When yttrium at the scandium position (site 2 of 5) in Sc$_2$Te$_3$ (P$\bar{1}$) (substitution level 1/16) is calculated with r2SCAN, the substitution energy is -0.5 eV.
When Al substituting for Sn in Ti2Sn (P63/mmc) (1 in 12) is calculated with r2SCAN (remark: doubtful), the substitution energy is 0.1 eV.
We ran OFR2 on platinum at the gold position in Au$_2$Sn$_3$ (R$\bar{3}$c) (substitution level 1/12) (remark: doubtful: it includes the strain energy of another functional's geometry) and found that its substitution energy is -0.9 eV.
When Ba substituting for La (next to 4 Fe and 10 Sn) in La3Fe2Sn7 (P2/m) (1 in 6) is calculated with r2SCAN (remark: doubtful: it includes the strain energy of another functional's geometry), the substitution energy is 0.5 eV.
We ran optPBE-vdW on In substituting for Hf (8-fold site) in Hf5Ge3 (P63/mcm) (1 in 20) and found that its substitution energy is 2.2 eV.
We ran rVV10 on iodine at the tellurium position in AuHTe (P$\bar{1}$) (substitution level 1/12) and found that its substitution energy is 0.0 eV.
When titanium at the hafnium position in HfSb$_2$ (I4/mcm) (substitution level 1/8) is calculated with GAM (remark: doubtful: it includes the strain energy of another functional's geometry), the substitution energy is -0.2 eV.
When tin at the aluminum position (site 2 of 2) in Al$_2$As$_3$B$_3$Sb$_2$ (C2) (substitution level 1/10) is calculated with r2SCAN+D3(BJ)-ATM+SOC (remark: doubtful: it includes the strain energy of another functional's geometry), the substitution energy is 1.9 eV.
When scandium at the indium position in AgInMg$_2$Te$_4$ (I$\bar{4}$2m) (substitution level 1/5) is calculated with MACE-MPA-0 (machine-learned potential), the substitution energy is -1.4 eV.
We ran HSE06 on phosphorus at the tellurium position (4-fold site) in BTe$_4$Zr$_4$ (C2/m) (substitution level 1/12) and found that its substitution energy is 0.7 eV.
We ran r2SCAN on germanium at the aluminum position (12-fold site) in Al$_3$C (R$\bar{3}$m) (substitution level 1/21) and found that its substitution energy is 0.0 eV.
When zirconium at the tantalum position (4-fold site) in Ge$_5$SiTa$_{10}$ (F222) (substitution level 1/20) is calculated with r2SCAN+D3(BJ), the substitution energy is -0.3 eV.
We ran r2SCAN on tin at the copper position in CdCu$_2$S$_4$Si (Pmn2$_1$) (substitution level 1/8) (remark: doubtful: the cells may be in different spin or electronic states, so their differences needn't come from the stated change) and found that its substitution energy is 2.8 eV.
We ran HSE06 on Zn substituting for Ga in InGaAl2O6 (R3m) (1 in 4) and found that its substitution energy is 3.2 eV.
We ran r2SCAN on gallium at the aluminum position in AlRhRuTi (F$\bar{4}$3m) (substitution level 1/8) and found that its substitution energy is 0.6 eV.
When Hf substituting for Y in Y2Al3Si2 (C2/m) (1 in 8) is calculated with PBEsol, the substitution energy is 0.6 eV.
We ran PBEsol on Al substituting for Mn in MnCrF5 (C2/c) (1 in 4) and found that its substitution energy is -2.7 eV.
When germanium at the nickel position in Ba$_2$BiNiO$_6$ (Fm$\bar{3}$m) (substitution level 1/4) is calculated with r2SCAN (remark: doubtful), the substitution energy is -2.8 eV.
We ran MS-B86bl on chlorine at the sulfur position (site 2 of 6) in Cd$_2$HgS$_3$ (Cm) (substitution level 1/18) (remark: doubtful: it includes the strain energy of another functional's geometry) and found that its substitution energy is 0.2 eV.
When chromium at the vanadium position (site 2 of 2) in Mo$_8$V$_3$ (C2/m) (substitution level 1/9) is calculated with r2SCAN+rVV10, the substitution energy is 0.8 eV.
We ran HSE06 on palladium at the niobium position (3-fold site) in hexagonal perovskite Ba$_5$Nb$_4$O$_{15}$ (substitution level 1/4) (remark: doubtful: it includes the strain energy of another functional's geometry) and found that its substitution energy is 11.3 eV.
When ytterbium at the europium position in EuMg$_2$Sb$_2$ (P$\bar{3}$m1) (substitution level 1/6) is calculated with PBEsol, the substitution energy is 0.4 eV.
When Co substituting for Ni (next to 3 Ge, 3 Ni, 1 Pt and 3 Si) in Pt3Ni5Ge3Si5 (Cm) (1 in 10) is calculated with HSE06 (remark: doubtful: it includes the strain energy of another functional's geometry), the substitution energy is 0.4 eV.
When V substituting for Nb in NbS (P3m1) (1 in 18) is calculated with r2SCAN, the substitution energy is 0.3 eV.